{"compound": "orthorhombic BaZnIn4", "space_group": "#63", "method": "HSE12s", "remark": "doubtful", "D(E) averaged from about 0.4 eV below to about 0.4 eV above E_F [states/eV per atom]": 0.326}
{"compound": "(100)-oriented tetragonal AgHg2AlSe4 surface", "space_group": "#121", "system": "12.0 Å slab", "method": "PBEsol+D3", "calculated lowest direct band-gap energy E_dir [eV]": 0.945}